DFT results

Compound & Symmetry & Case & lab value & Method & Calculated bandgap [eV] \\
\hline
β-quartz silicon(IV) oxide & - & +4.5% biaxial strain parallel to (0001) & unstrained SiO2 (amorphous): band gap = 8.9 eV (approximate) & GW (G0W0@PBE) & 8.33 \\
Mn1 Os1 Ti2 & Fm-3m & external pressure of 6 GPa & - & revPBE & 0.00 \\